## CaTa2O(P4O13)(P2O7) [C2/m]
r2SCAN results
ΔEf: -2.64 eV per atom

## Tl2CuVS4 [Fddd]
r2SCAN+rVV10 results
ΔEf: -0.72 eV per atom